formula & system & method & remark & electron affinity from the bulk CBM, averaged over both surfaces [eV] \\
\hline
slab model of the monoclinic HfO₂ (011) surface (P21/c, free-standing, 16 cation layers) & without adsorbed species & r2SCAN+rVV10 & not checked against measurements; the k-mesh can miss a band edge & 1.80 \\